Within DFT (r2SCAN), platinum at the nickel position in Ir₂CoNi intermetallic (I4/mmm) (1 out of 8) is found to have a lattice constant a of 3.787 Å, a lattice constant c of 7.203 Å, a mean distance from the doped site to its 12 nearest neighbours of 2.677 Å and a change in volume per atom of 1.224 %.
Within MGGAC, ruthenium at the indium position in blue gold (AuIn₂) (x_Ru = 12.5%) is found to have a density of states within about 0.4 eV of the Fermi level of 0.467 states/eV per atom, a spin polarisation near the Fermi level of -15.89 % and a largest spin moment on one atom of 1.978 μB.